Calculations on Ba4Mo5O15 [P4/m] with r²SCAN yield a maximum magnetic moment on an individual atom of 0.82 μB, a net magnetization of 0.00 T, an abs(P(E_F)) of 0.0 % and a lowest energy among non-FM spin configurations, referenced to FM of -28 meV per magnetic atom.
Calculations on Li3VO3 [R3m, no. 160] with r²SCAN yield a maximum magnetic moment on an individual atom of 1.45 μB and a net magnetization of 0.00 T.
Calculations on Na2Sm3Hg2Tl2 [I4/mmm, no. 139] with r²SCAN (remark: 4f moments left out) yield a maximum magnetic moment on an individual atom of 0.14 μB, a net magnetization of 0.02 T, an abs(P(E_F)) of 5 % and a lowest energy among non-FM spin configurations, referenced to FM of 10 meV per magnetic atom.
Calculations on CsCl-type LaHg [Pm-3m, no. 221] with r²SCAN yield a maximum magnetic moment on an individual atom of 0.19 μB, a net magnetization of 0.08 T, an abs(P(E_F)) of 41 % and a lowest energy among non-FM spin configurations, referenced to FM of 18 meV per magnetic atom.
Calculations on LiTi2Ga [Fm-3m] with r²SCAN yield a maximum magnetic moment on an individual atom of 0.93 μB, a net magnetization of 0.00 T, an abs(P(E_F)) of 0.0 % and a lowest energy among non-FM spin configurations, referenced to FM of -27 meV per magnetic atom.
Calculations on Lu5YNiCu3 [P4mm, no. 99] with r²SCAN (remark: the magnetic order is undecided) yield a maximum magnetic moment on an individual atom of 0.20 μB, a net magnetization of 0.00 T, an abs(P(E_F)) of 0.0 % and a lowest energy among non-FM spin configurations, referenced to FM of -0.8 meV per magnetic atom.
Calculations on Li6BaZn2 [P-3m1, no. 164] with r²SCAN yield a maximum magnetic moment on an individual atom of 0.10 μB, a net magnetization of 0.01 T, an abs(P(E_F)) of 3 % and a lowest energy among non-FM spin configurations, referenced to FM of 36 meV per magnetic atom.
Calculations on MnGeTe2 [P4/mmm, no. 123] with r2SCAN+rVV10 yield a maximum magnetic moment on an individual atom of 4.40 μB, a net magnetization of 0.00 T and a lowest energy among non-FM spin configurations, referenced to FM of -76 meV per magnetic atom.